Computed values

At the PBEsol level, B4N3P (space group Cm, monoclinic) ((001) in-plane biaxial strain of +0.75%) shows a hole mass (harmonic mean over directions) of 0.350 m_e, an energy relative to the unstrained cell of 1.633 meV/atom and a mean in-plane stress, positive in tension of 4.887 GPa.
According to LDA, Cd4TeS3 (space group P-43m, cubic) (uniaxial ε_[111] = +2.4%, ε⊥ = 0) has a hole mass (harmonic mean over directions) of 0.161 m_e, an energy relative to the unstrained cell of 4.283 meV/atom and a uniaxial stress, positive in tension of 2.144 GPa.
According to PBE, ZrSiC2 (space group P6_3mc, hexagonal) ((0001) in-plane biaxial strain of +1.2%) has a hole mass (harmonic mean over directions) of 0.760 m_e.
At the LDA level, ZnSn3O4 (space group P4mm, tetragonal) shows a hole mass (harmonic mean over directions) of 0.937 m_e.
According to PBEsol, barium aluminum tantalate (space group Fm-3m, cubic) (remark: doubtful) has a hole mass (harmonic mean over directions) of 1.129 m_e.
At the PW91 level, MgZnSi2As4 (space group I-4) (-2.4% uniaxial strain along [110]) shows a hole mass (harmonic mean over directions) of 0.198 m_e.
According to PBE, Lu2TaNbO8 (space group C2, monoclinic) has a hole mass (harmonic mean over directions) of 1.855 m_e.
At the PBE+D3(BJ) level, Ga4TeSe3 (space group P3m1, trigonal) shows a hole mass (harmonic mean over directions) of 0.150 m_e.
According to PBE, pyrite-type ruthenium disulfide (space group Pa-3, cubic) has a hole mass (harmonic mean over directions) of 0.953 m_e.
At the PBE level, argutite (germanium dioxide) (under uniaxial strain of +1.6% in the [100] direction) shows a hole mass (harmonic mean over directions) of 1.494 m_e, an energy relative to the unstrained cell of 1.269 meV/atom and a uniaxial stress, positive in tension of 2.672 GPa.
According to LDA, In2GaAlN4 (space group P3m1, trigonal) ((0001) in-plane biaxial strain of -1%) has a hole mass (harmonic mean over directions) of 0.289 m_e.
According to GLLB-SC, MgGeO2 (space group C2/m, monoclinic) has a hole mass (harmonic mean over directions) of 0.804 m_e.
At the PBE level, Li5SbO (space group F-43m, cubic) shows a hole mass (harmonic mean over directions) of 0.247 m_e.
According to PBE, Na2TaNbO6 (space group R3, rhombohedral) ((0001) in-plane biaxial strain of -1%) (remark: doubtful) has a hole mass (harmonic mean over directions) of 2.489 m_e.
According to PBEsol, Sr2HfTiO6 (space group P4/mmm, tetragonal) (+4.5% biaxial (110) strain at constant perpendicular cell length) (remark: doubtful) has a hole mass (harmonic mean over directions) of 1.359 m_e.
According to PBEsol, Nb2SnO6 (space group P-3m1) has a hole mass (harmonic mean over directions) of 1.589 m_e.
At the rev-vdW-DF2 level, a 2D sheet of germanium selenide shows a hole mass (harmonic mean over directions) of 0.205 m_e.
At the PBE level, W2MoO9 (space group Cmmm, orthorhombic) ((001) in-plane biaxial strain of +2%) (remark: doubtful: the gap is so narrow that the bands may be inverted) shows a hole mass (harmonic mean over directions) of 1.960 m_e.
At the rSCAN level, Hf3N2O3 (space group Cmcm) (at 4 GPa) shows a hole mass (harmonic mean over directions) of 0.990 m_e.
According to WC, Sn2SeO3 (space group R-3m) has a hole mass (harmonic mean over directions) of 1.882 m_e, a shear modulus (Hill average) of 41.99 GPa, a Young's modulus (Hill average) of 106.1 GPa, an elastic constant C11 of 127.9 GPa and an elastic constant C12 of 41.61 GPa.
According to PBEsol, ZnGa6SiN8 (space group P-42m, tetragonal) (+3.6% [110]/[001] shear strain) (remark: doubtful) has a hole mass (harmonic mean over directions) of 0.493 m_e.
At the PBE level, CsRbCl2 (space group P4/mmm) (+2% biaxial strain in the (001) plane) (remark: doubtful) shows a hole mass (harmonic mean over directions) of 1.753 m_e.
At the PBEsol level, Sn4S7Se (space group P3m1) shows a hole mass (harmonic mean over directions) of 0.559 m_e.
At the LDA level, SnBi4Te7 (space group P-3m1, trigonal) (remark: doubtful: the gap is so narrow that the bands may be inverted) shows a hole mass (harmonic mean over directions) of 0.075 m_e.
According to optB88-vdW, ZrPtS4 (space group P2/m, monoclinic) has a hole mass (harmonic mean over directions) of 0.610 m_e.
According to r2SCAN+rVV10, BaSr2Sn3O9 (space group P4/mmm, tetragonal) (fixed BaSr2Ti3O9 cell) (remark: doubtful) has a hole mass (harmonic mean over directions) of 1.054 m_e.
According to PBEsol, lanthanum metaborate (space group C2/c, monoclinic) (remark: doubtful) has a hole mass (harmonic mean over directions) of 2.176 m_e.
At the PBE+D3(BJ) level, Li4BaN2 (space group I41/amd) (+0.5% biaxial strain in the (110) plane) (remark: doubtful) shows a hole mass (harmonic mean over directions) of 2.037 m_e.
According to PW91, a 2D sheet of WMoSe4 has a hole mass (harmonic mean over directions) of 0.543 m_e.
According to r2SCAN, WMoS2Se2 (space group P-6m2, hexagonal) has a hole mass (harmonic mean over directions) of 0.713 m_e.
According to LDA, AlB3N3As (space group Pmm2, orthorhombic) has a hole mass (harmonic mean over directions) of 0.409 m_e.
At the r2SCAN+D3(BJ)-ATM level, wurtzite gallium phosphide (space group P6_3mc, hexagonal) shows a hole mass (harmonic mean over directions) of 0.288 m_e. When GaP (cubic, F-43m) is measured, the hole mass is 0.6 m_e.